Simulation summary

Formula, System, Theory, Remark, Result
gaseous SiBr, name: bromosilylidyne radical, ωB97M-V//ωB97X-D3(BJ), not checked against measurements, vertical ionization energy 7.23 eV; vertical electron affinity 1.06 eV; adiabatic electron affinity 1.24 eV; anion vertical detachment energy 1.39 eV
gaseous Se(OH), name: hydroxoselenium, CCSD(T)//ωB97X-D3(BJ), not checked against measurements, vertical ionization energy 9.24 eV; adiabatic ionization energy 9.14 eV; vertical electron affinity 1.57 eV; adiabatic electron affinity 1.77 eV; anion vertical detachment energy 1.87 eV
gaseous ZnH(OSiMe3), name: hydrido(trimethylsiloxo)zinc, r2SCAN-D4//ωB97X-D3(BJ), not checked against measurements, vertical ionization energy 9.25 eV; adiabatic ionization energy 8.63 eV; adiabatic electron affinity 0.13 eV; anion vertical detachment energy 1.42 eV
gaseous GaMe2(acac), name: (acetylacetonato)dimethylgallium, r2SCAN-D4//ωB97X-D3(BJ), not checked against measurements, vertical ionization energy 8.08 eV; adiabatic ionization energy 7.91 eV; adiabatic electron affinity 0.48 eV; anion vertical detachment energy 0.78 eV
gaseous GaMe2(OH), name: hydroxodimethylgallium, B2GP-PLYP-D3(BJ)//ωB97X-D3(BJ), not checked against measurements, vertical ionization energy 9.96 eV; adiabatic ionization energy 9.08 eV
gaseous AlMeCl2, name: dichloro(methyl)aluminium, B2GP-PLYP-D3(BJ)//ωB97X-D3(BJ), -, vertical ionization energy 11.18 eV; adiabatic ionization energy 10.17 eV
gaseous IrMeCl3, name: trichloro(methyl)iridium, B2GP-PLYP-D3(BJ)//ωB97X-D3(BJ), not checked against measurements, vertical ionization energy 9.15 eV; adiabatic ionization energy 8.67 eV; vertical electron affinity 2.95 eV
gaseous EtCHO, name: propanal, PBE0-D3(BJ)//ωB97X-D3(BJ), -, vertical ionization energy 9.86 eV; adiabatic ionization energy 9.71 eV
gaseous MoO2Br, name: bromodioxomolybdenum, B2GP-PLYP-D3(BJ)//ωB97X-D3(BJ), not checked against measurements, vertical ionization energy 9.10 eV; adiabatic ionization energy 8.91 eV; vertical electron affinity 1.92 eV
gaseous Se(NH2)(OiPr), name: amido(isopropoxo)selenium, ωB97M-V//ωB97X-D3(BJ), not checked against measurements, vertical ionization energy 8.60 eV; adiabatic electron affinity 0.29 eV; anion vertical detachment energy 2.27 eV
gaseous NbO(NH2)3, name: triamidooxoniobium, B2GP-PLYP-D3(BJ)//ωB97X-D3(BJ), not checked against measurements; a structure keeps a stray imaginary mode; spin-contaminated, vertical ionization energy 8.82 eV
gaseous OsMe4, name: tetramethylosmium, B2GP-PLYP-D3(BJ)//ωB97X-D3(BJ), not checked against measurements, vertical ionization energy 7.22 eV; adiabatic ionization energy 7.13 eV; adiabatic electron affinity 0.13 eV; anion vertical detachment energy 1.33 eV